Computed values

compound & system & functional & remark & initial-state O 1s binding energy relative to the average for oxygen in the defect-free film [eV] & initial-state ΔBE(O 1s) vs. the same atom without the defect [eV] \\
\hline
low-density non-crystalline InGaZnO$_4$ (mass density 5.24 g/cm³) & O atom (bonded to 1 In and 3 Zn; 2.84 Å from the defect) at an O vacancy (charge 0; the missing O was bonded to 1 Ga and 2 Zn; nearest metals Ga at 1.4 Å, Zn at 1.6 Å, Zn at 2.4 Å, Zn at 3.2 Å and In at 3.5 Å) & r2SCAN meta-GGA & not checked against measurements; a learned potential made the glass; with the core hole its sign may differ & 0.05 & -0.12 \\